DFT results

revPBE predicts that In4AlN3P2 in R3m has a density of states within about 0.2 eV of the Fermi level of 0.078 states/eV per atom.
Stillinger-Weber (force field) gives CdHgZnSe3 in P3m1 a bulk modulus of 57 GPa.
LDA gives AgCu in P3m1, no. 156 ((11-20) biaxial strain, ε = -1.5%) a calculated band gap of 0.00 eV.
vdW-DF2 predicts that RuCoNi in P2_1/m, no. 11 ((100) biaxial strain, ε = +1.5%) has a density of states within about 0.2 eV of the Fermi level of 1.439 states/eV per atom, a spin polarisation near the Fermi level of -15.69 % and a largest spin moment on one atom of 1.188 μB.
PBE+D3(BJ) gives BiSbTe3 in Cm an energy relative to the Cm order with 41% unlike pairs of 1.643 meV/atom.
PBE gives PbCdSe2 in R-3m a volume of 26.6 Å³ per atom.
GFN1-xTB (tight binding) predicts that 10H-SiC in P3m1 (-2.4% uniaxial strain along [0001]) has a calculated band gap of 2.25 eV. In experiments on unstrained SiC (phase not stated), the band gap is 2.86 eV (single crystal, 300 K, optical absorption).
GFN1-xTB (tight binding) gives SnGe in C2/m, no. 12 a lowest optical phonon at the zone centre (negative if imaginary) of 13.01 cm⁻¹.